{"formula": "amorphous SiO2 with 4.1 OH per nm²", "case": "reaction O-H* + O-Sn(OH)3* → (O)2Sn(OH)2* + H2O (condensation; following O-H* + SnCl4 → O-SnCl3* + HCl and then O-SnCl3* + H2O → O-SnCl2(OH)* + HCl and then O-SnCl2(OH)* + H2O → O-SnCl(OH)2* + HCl and then O-SnCl(OH)2* + H2O → O-Sn(OH)3* + HCl; the grafted Sn is bonded to one O and one OH of the surface), 1.45 nm² cell", "xc": "r²SCAN+rVV10", "remark": "one patch of a glass that a learned potential made", "saddle-point distance R(H···O) of the bond formed in the reaction [Å]": 1.35, "saddle-point distance R(Sn···O) of the bond formed in the reaction [Å]": 2.16, "TS bond length of the scissile O-H bond [Å]": 1.12, "TS bond length of the scissile Sn-O bond [Å]": 2.07, "TS imaginary frequency (lower bound) [cm⁻¹]": 612}
{"formula": "β-Si₃N₄(0001), surface coverage 6.0 NH₂ nm⁻² and 6.0 NH nm⁻²", "case": "reaction N-H* + Cu(acac)2 → N-Cu(acac)* + Hacac (first ligand exchange), slab model with a 1.50 nm² lateral cell", "xc": "r²SCAN+rVV10", "remark": "the saddle covers only a later part of the step", "TS distance between the H and O atoms that become bonded [Å]": 0.99, "TS distance between the Cu and N atoms that become bonded [Å]": 1.96, "TS bond length of the N–H bond that is cleaved [Å]": 2.14, "TS bond length of the shorter of the two Cu–O bonds that are cleaved [Å]": 2.68, "TS bond length of the longer of the two Cu–O bonds that are cleaved [Å]": 3.86, "lower bound on the TS imaginary frequency [cm⁻¹]": 39}